First-principles data

formula, space group, case, theory, result
ThNTe, "P4/nmm, #129", -, DFT-r2SCAN, enthalpy of formation -1.55 eV atom⁻¹
CaCoN, "P42/mmc, #131", "neutral vacant nitrogen site (Va_{N}), μ_N at the N-rich limit", DFT-r2SCAN, defect formation energy 3.97 eV